Simulation summary

According to r2SCAN+U, scaled to measurement, BaCaGaF7 (space group P2/c) has a r²SCAN+U emission energy Eem of Mn²⁺ of 2.37 eV.

At the DFT (r2SCAN) level, TaNb3V4O20 (space group Pm) shows a ΔHf of -2.75 eV atom⁻¹.

At the DFT (r2SCAN) level, a scheelite LuVO4(211) slab shows a γ_surf of 1.06 J m-2.

Experiment gives GaSe (layered) a band gap of 2.05 eV. According to r2SCAN+rVV10, γ′-GaSe has a calculated bandgap energy of 1.29 eV.

According to DFT (r2SCAN), Ti5In2O2 (space group Imma) has an elastic shear modulus of 56 GPa and a Young's modulus of 145 GPa.

According to DFT (r2SCAN), NiZn6 (space group Cmcm) has a magnetic moment per atom of 0.00 Bohr magnetons per atom.

At the hybrid DFT (HSE06) level, AgV3O8 (space group P21/m) shows a lowest energy change on exchanging the positions of two dissimilar atoms of 2.84 eV.

According to r2SCAN+rVV10, BiVSb14Te24 (space group Cm) has a ρ of 6.43 g/cc, a decomposition energy (negative if stable) of 7 meV atom⁻¹, an atomization energy per atom of 2.83 eV atom⁻¹ and a density of states at the Fermi level of 0.22 per eV per atom.

At the DFT (r2SCAN) level, Li2BaTe2 (space group I4/mmm) shows a cell volume per atom of 28.7 Å3/atom.

According to DFT (r2SCAN), a VRuP(210) slab (space group Pnma) has a H2O adsorption energy using the regularized-restored SCAN (r²SCAN) functional of -0.97 eV, a NH3 adsorption energy using the regularized-restored SCAN (r²SCAN) functional of -1.28 eV and a ΔEad(H2O) − ΔEad(NH3) from DFT with r²SCAN of 0.306 eV.

According to RPBE, the (110) surface of Y2Ru2O7 (space group Fd-3m) has an E_ads(H) from RPBE of -1.29 eV, a CH3 adsorption energy using the revised PBE functional of Hammer, Hansen and Nørskov of 0.07 eV and a ΔE(*H) − ΔE(*CH3) (GGA-RPBE) of -1.36 eV.

At the DFT (LDA) level, TcAl6 (space group Cmcm) (elements: metals) shows a lowest energy change on exchanging the positions of two dissimilar atoms of 1.80 eV.

At the the study of a defect in DD-RSH-CAM (with r2SCAN+rVV10's lattice and size correction) level, an O vacancy in SnO (space group Pmn21) shows a ΔE between deepest V_anion level and nearest band edge (DD-RSH-CAM) of 0.86 eV and a DD-RSH-CAM donor ionization energy of 1.59 eV.

At the DFT (r2SCAN) level, NiPd3Sb2 (space group Cmc21) shows an elastic shear modulus of 40 GPa and a Young's modulus of 109 GPa.

At the DFT (r2SCAN) level, Sc2Tc (space group I4/mmm) shows a magnetic moment per atom of 0.00 Bohr magnetons per atom.

According to hybrid DFT (HSE06), Cu2MgSiTeSe3 (space group Cm) has a ΔHf of -0.61 eV atom⁻¹.

At the r2SCAN+rVV10 level, Li2CuSb (space group F-43m) shows a bulk modulus B0 of 59 GPa.

According to r2SCAN+rVV10, sulvanite Cu3NbTe4 (space group P-43m) has a ρ of 6.38 g/cc, a decomposition energy (negative if stable) of -80 meV atom⁻¹ and an atomization energy per atom of 3.95 eV atom⁻¹.

At the r2SCAN+rVV10 level, In3SbSe2 (space group I4/mmm) shows an elastic shear modulus of 29 GPa and a Young's modulus of 75 GPa.

At the DFT (r2SCAN) level, InCr4Se8 (space group F-43m) shows a calculated bandgap energy of 0.00 eV.

At the r2SCAN+rVV10 level, a Sm4Cu5P7(103) slab (space group I-42m) (remark: perhaps lowered by a distortion) shows a γ_surf of 1.25 J m-2.

According to DFT (r2SCAN), a tetragonal GeO2(110) slab has a γ_surf of 1.20 J m-2.

According to r2SCAN, against HSE06's band edges, a Cu-for-Mg substitution in rock-salt MgSe (space group Fm-3m) has an acceptor ionization energy ΔEA from the valence band edge of 1.48 eV and a distance of the deepest charge transition level from the closer band edge of 1.18 eV.

According to DFT (r2SCAN), Li6Ca3Sn5 (space group Immm) has an elastic shear modulus of 14 GPa and a Young's modulus of 36 GPa.